PBEsol on HSE06 geometries predicts that interstitial H (charge +1; 8.2 Å into the Si from the interface; nearest its centre are H at 0.0 Å, Si at 1.6 Å and Si at 1.6 Å) in a stack of SiO2 on Si(001) under 1.5% biaxial tension (remark: atoms' shifts narrowly missed their lab check; one small model of the interface) has an initial-state Si 2p binding-energy shift caused by the defect (one atom 4.1 Å from the defect's centre) of 0.32 eV. PBEsol on HSE06 geometries gives a Si dangling bond (backed by two Si and one O) (charge +1; 1.0 Å into the Si from the Si/SiO2 interface at the channel's upper face; nearest its centre are Si at 0.0 Å, O at 1.6 Å and Si at 2.3 Å) in a stack of HfO₂/SiO₂ doped with Al on (001)-oriented Si (remark: atoms' shifts narrowly missed their lab check; one small model of the interface) an initial-state Si 2p binding-energy shift caused by the defect (mean over 2 atoms 3.9 Å from the defect's centre) of 0.41 eV, an initial-state Si 2p binding-energy shift caused by the defect (mean over 2 atoms 4.0 Å from the defect's centre) of 0.32 eV, an initial-state O 1s binding-energy shift caused by the defect (mean over 2 atoms 4.1 Å from the defect's centre) of 0.33 eV and an initial-state Si 2p binding-energy shift caused by the defect (one atom 4.2 Å from the defect's centre) of 0.29 eV.